A (110)-cut slab of CaYPt2 (about 10 Å thick (on the ordered crystal's own axes), with Cd for the outermost Ca) was studied in r²SCAN, where its WF equals 3.67 eV.